First-principles data

tetragonal ZrSiBi in I4/mmm by r2SCAN+rVV10 -> bulk modulus B$_{0}$ 98 GPa
hexagonal V$_{4}$GaSiC$_{2}$ in P$\bar{6}$m2 by r²SCAN -> net magnetic moment μ 0.0 μ_B/atom
As2O5 in P21/c by r2SCAN+rVV10 -> net magnetic moment μ 0.0 μ_B/atom
orthorhombic CaYThSb$_{3}$ in Imm2 by r²SCAN -> net magnetic moment μ 0.0 μ_B/atom
rhombohedral Ni$_{7}$Pt in R$\bar{3}$m by r²SCAN (remark: the magnetic order is undecided) -> largest site-resolved magnetic moment 0.95 μ_B, magnetization 0.00 T, magnitude of the spin polarization at the Fermi level 0.00 %, energy of the lowest non-ferromagnetic order relative to the ferromagnetic state 0.0 meV per magnetic atom
orthorhombic Cr$_{7}$C$_{5}$ in Cmcm by r²SCAN -> shear elastic modulus 131 GPa, tensile modulus 320 GPa
Sr2BiBr in I41/amd by r2SCAN+rVV10 -> formation energy -1.6 eV/atom
tetragonal V$_{6}$ReFe in I4/mmm by r²SCAN -> formation energy -0.2 eV/atom
trigonal CoSi$_{4}$ in P3$_{1}$21 by r²SCAN -> formation energy -0.1 eV/atom
tetragonal Pd$_{7}$RhS$_{8}$ in P$\bar{4}$ by r²SCAN -> mean atomic volume 17 Å³ per atom
cubic Cd$_{16}$S$_{15}$ in I$\bar{4}$3m, neutral vacant cadmium site, Cd-rich by r2SCAN+rVV10 -> E$_{f}$ 2.1 eV
monoclinic Ca$_{2}$TaSbO$_{7}$ in C2/m by HSE06 -> computed minimum vertical gap between the valence and conduction bands 3.00 eV